First-principles data

With RPBE, we obtain for the (11-1) surface of monoclinic AlCo2Pr2 (C2/c) (remark: on (11−1), nearest to Al and Co) an E_ads(dissociated N2, adjacent fragments, RPBE) of -0.98 eV.
Calculations on orthorhombic Sr2Na3SbO6 (Fddd) with HSE06 yield a calculated band gap of 4.35 eV.
With r2SCAN+rVV10, we obtain for triclinic W2La5SrO12Cl5 (P-1) a density of 6.10 g/cm3, an energy relative to the most stable decomposition products of 38 meV per atom and a cohesive energy per atom of 6.46 eV/atom.
With HSE06, we obtain for La3Bi5O8I4Cl4 (Pmm2) a calculated band gap of 2.70 eV.
Calculations on orthorhombic SnAlCaN3 (Pmc2_1) (start: r²SCAN) with GW (G0W0 from r2SCAN) yield a calculated band gap of 2.96 eV.
Calculations on the (0001) surface of trigonal Th4Ga4Na2N5 (P-3m1) with r2SCAN+rVV10 yield an E_surf of 0.28 J/m^2.
With r2SCAN+rVV10, we obtain for CsNi20Sn4Te8 (P4/mmm) a volume per atom of 20.6 Å^3/atom.
With r2SCAN, we obtain for the (001) surface of tetragonal Ga2MgSiP4 (I-42m) an E_surf of 1.10 J/m^2.
With r2SCAN+rVV10, we obtain for tetragonal aluminum arsenate (I4_1md) a shear elastic modulus of 153 GPa and a Young's modulus (Y) of 379 GPa.
Calculations on tetragonal HfYN2 (P4/mmm) with r2SCAN yield a volume per atom of 12.9 Å^3/atom.
Calculations on trigonal Ti6LuC3O6 (P-31m) with r2SCAN yield a calculated band gap of 0.00 eV.
With r2SCAN, we obtain for monoclinic Ta4Ti2C5 (C2/m) a ΔEf of -0.87 eV/atom.
Calculations on cubic Ga4Si7P12Te4 (P-43n) with r2SCAN+rVV10 yield a density of 4.43 g/cm3 and a cohesive energy per atom of 3.65 eV/atom.
Calculations on Li2LaAlO4 (P3121) with HSE06 yield a calculated direct gap Eg^dir of 5.51 eV and a density of 4.43 g/cm3.
With r2SCAN, we obtain for monoclinic Pt23OsCo24 (Cm) a maximum atomic magnetic moment μ_max of 2.22 μ_B, a magnetization of 1.04 T, an abs((N_↑ − N_↓)/(N_↑ + N_↓)) at EF of 34 % and a magnetic energy difference ΔE = E_other − EFM (lowest-energy other order) of 20 meV per magnetic atom.
Calculations on Ni2RuMoRe2O11F (Amm2) with r2SCAN yield a magnetic moment of 0.17 Bohr magnetons per atom.
With r2SCAN, we obtain for monoclinic ReMo3Si8 (Pm) a density of 6.92 g/cm3, an energy relative to the most stable decomposition products of 27 meV per atom, a cohesive energy per atom of 5.57 eV/atom and a total density of states (TDOS) at EF of 0.15 per eV per atom.
Calculations on tetragonal Co2Ti2GeTe (P-4m2) with r2SCAN yield a shear elastic modulus of 91 GPa and a Young's modulus (Y) of 229 GPa.
With r2SCAN, we obtain for the (0001) surface of ZnRe2O8 (P-3m1) an E_surf of 0.12 J/m^2.
With HSE06 with spin-orbit coupling where it matters, over all directions, we obtain for monoclinic Bi2Ge2O7 (C2/m) a CBM effective mass of 0.57 m₀.
With r2SCAN, we obtain for Ba3HfTi2N6 (Cmce) a ΔEf of -1.47 eV/atom.
Calculations on RbLa7Al4Si4As2Te2 (R-3m) with r2SCAN+rVV10 yield a shear elastic modulus of 41 GPa and a Young's modulus (Y) of 101 GPa.
Calculations on a H interstitial defect in tetragonal BeCu2GeS4 (I-42m) with r2SCAN+rVV10, against HSE06's band edges yield a defect donor level below the conduction band edge of 0.58 eV, an acceptor charge transition level referenced to the VBM of 0.97 eV, a deepest defect transition level, from the nearer of the VBM and CBM of 0.58 eV and a defect formation energy of interstitial hydrogen in the +1 charge state for EF at the top of the valence band of 1.19 eV.
With the study of a defect (r2SCAN, against HSE06's band edges), we obtain for a Ru interstitial defect in trirutile zinc tantalate a mid-gap defect formation energy in the most favourable chemical-potential limit of 1.57 eV and an E_f(Ru_i) at EF = E_VBM + Eg/2 with μ_Ru at its elemental value of 1.57 eV.